Simulation summary

Calculations on tetragonal Ba2Zn2OSe2F2 [I4/mmm] with SevenNet-l3i5 (machine-learned potential) yield an atomic volume of 20.0 Å^3/atom. With DFT (LDA), we obtain for orthorhombic ordered Sr0.5Ca0.5AuAs [Imm2] (remark: doubtful: it includes the strain energy of another functional's geometry) a heat of formation of -0.92 eV per atom. With DFT-HSE06, we obtain for hexagonal Ti4CuGaN2 [P-6m2] a theoretical energy band gap of 0.00 eV. With MS1, we obtain for monoclinic Hf2ZrTi3N6 [C2/m] (+1.6% uniaxial strain along [100]) a theoretical energy band gap of 0.00 eV. With PET-OMat-S (machine-learned potential), we obtain for orthorhombic AgNiCu2 [Pmm2] a heat of formation of 0.11 eV per atom. With DFT (LDA), we obtain for VTl2F4 [I4/mmm] a magnetization M of 0.39 μB per atom. With rev-vdW-DF2, we obtain for CaHgI2 [R-3m] an incompressibility of 9 GPa. Calculations on tetragonal BaRhGa3 [I4mm] with DFT-PBEsol yield an atomic volume of 20.9 Å^3/atom. Calculations on B11 TiAu (+2.25% shear strain between [110] and [001]) with DFT-r2SCAN yield a mean NN distance of 2.695 angstrom, a min. Ti–1NN distance of 2.695 angstrom and a largest Ti–ligand distance in the first coordination shell of 3.326 angstrom. Calculations on NaAg3HfS4 [P-43m] (+3.38% shear strain between [001] and [110]) with DFT-HSE06 yield a theoretical energy band gap of 2.38 eV. Calculations on Hf2PtSe6 [P-3m1] with optB88-vdW (remark: without LO-TO splitting) yield a highest optical phonon frequency at Γ of 229 cm^-1. Calculations on monoclinic RuPSe [P21/c] with DFT-PBEsol yield a theoretical minimum direct band gap of 0.907 eV. Calculations on rhombohedral ZnMnF6 [R-3] (on the lattice of ZnIrF6) with DFT-r2SCAN yield a magnetization M of 0.38 μB per atom. Experiment gives unstrained ZnMnF6 (LiSbF6 type, R-3) a saturation moment per atom of 0.359 μB (4.2 K, magnetization vs 1/H). Calculations on Cd4HgSeTe4 [Imm2] with PET-OMAD-S (machine-learned potential) yield an atomic volume of 33.1 Å^3/atom. With DFT-PBEsol, we obtain for tetragonal Sc2MnAgC [P4/mmm] (+0.5% uniaxial strain along [001]) an atomic volume of 15.5 Å^3/atom. Calculations on CN2OS2 [P212121] (at 4 GPa) with HSE06+D3(BJ) yield a min. optical phonon freq. at Γ (imag. as negative) of 64.79 cm^-1. Calculations on trigonal CsScCdCl6 [P312] with DFT-HSE06 (remark: without LO-TO splitting) yield a highest optical phonon frequency at Γ of 308 cm^-1. Calculations on rhombohedral Mn3Fe5 [R32] with DFT-r2SCAN (remark: doubtful: two programs disagree under PBEsol) yield a ΔE_mix vs. Pm-3n Mn and Pm-3n Fe of 2.801 meV per atom. With MACE-MPA-0 (machine-learned potential), we obtain for hexagonal CoNiP [P-62m] a heat of formation of -0.49 eV per atom. Calculations on rhombohedral Ga2B5As2Sb5 [R3m] with vdW-DF3-opt2 (remark: doubtful: it includes the strain energy of another functional's geometry) yield a heat of formation of 0.36 eV per atom. Calculations on monoclinic NbP2 [C2/m] with DFT-PBEsol yield an atomic volume of 15.6 Å^3/atom. With DFT-HSE06, we obtain for La2RhGe [Amm2] a polycrystalline transverse sound velocity of 1.581 km s⁻¹ and a Debye temperature from elastic wave velocities of 181.1 K. With DFT-r2SCAN, we obtain for monoclinic NiAl3 [C2/m] (-1% uniaxial strain along [100]) a largest Al–ligand distance in the first coordination shell of 2.787 angstrom and an average transverse strain of 0.449 %. With WC, we obtain for monoclinic SrCaBi3 [C2/c] (remark: doubtful: it includes the strain energy of another functional's geometry) a heat of formation of -0.71 eV per atom.